PBEsol+D3 predicts that Rb2GeClBr5 in I4mm, no. 107 ((001) in-plane biaxial strain of +2.4%) (remark: doubtful) has a hole mass (harmonic mean over directions) of 1.369 m_e.